Computed values

Crystal  Case  Method  Remark  Highest harmonic wavenumber of H [cm⁻¹]  H Bader charge [e]
H at an interstitial site in amorphous InGaZnO₄ formed by cooling at 3 K/ps  defect charge -1, H bridging Ga and Zn at 1.70 and 1.87 Å respectively, H to nearest O 2.30 Å  r²SCAN  a learned potential made the glass; this method's wavenumbers just missed their lab check  1453  -0.50